First-principles data

compound  space group  case  method  remark  result
Pd9NiAg2  P4/mmm  -1% biaxial strain in the (001) plane  TM  doubtful: the k-mesh, or the interpolation on it, may be too coarse  maximum local spin moment 0.937 Bohr magnetons
tetragonal FeRuAg2O8 (iron ruthenium silver oxide)  #82  -  DFT-PBEsol  -  volume 11.9 Å^3/atom
tetragonal V-Zn compound V8Zn  #139  +1% uniaxial strain along [100]  DFT (r2SCAN)  -  volume 13.4 Å^3/atom
Cu3InSnBi  R3  -  PET-OMAD-S (machine-learned potential)  without LO-TO splitting  top zone-centre optical mode 212 cm⁻¹
tetragonal Ti-Co-Ni compound TiCoNi2  #123  -  SevenNet-0 (machine-learned potential)  without LO-TO splitting  top zone-centre optical mode 264 cm⁻¹
In7GaN5Sb3  R3m  -  PET-MAD-S 1.6 (machine-learned potential)  without LO-TO splitting  top zone-centre optical mode 664 cm⁻¹
monoclinic Y3Lu3Ta2O14 (yttrium lutetium tantalum oxide)  #5  +2.4% shear strain between [010] and [001]  DFT (r2SCAN)  -  average nearest-neighbour interatomic distance 2.084 Å; shortest O–neighbor distance in the first coordination shell 1.922 Å; d_max from O to its first coordination shell 2.390 Å
In4PAsSb2  C2  -  DFT (r2SCAN)  -  energy relative to the ordered P-4m2 structure -5.869 meV/atom
LuAgSSe  C2/m  -  TM  -  hole eff. mass (directional harmonic avg.) 0.370 mₑ
NiCo6Pt  P-6m2  -  MACE-MPA-0 (machine-learned potential)  -  C44 81.01 GPa; Hill-averaged Poisson ratio 0.302; polycrystalline P-wave velocity 5.724 km s⁻¹; transverse acoustic velocity v_T in polycrystalline form 3.050 km s⁻¹; θ_D from elastic constants 448.1 K
titanite-type CaGe2O5  #15  -  PBEsol0  -  calculated minimum direct energy gap 5.310 eV
tetragonal Pb3CdSe4 (lead cadmium selenide)  #139  -  DFT (r2SCAN)  doubtful: two programs disagree under PBEsol  optical extinction coefficient at a wavelength of 589 nm 1.526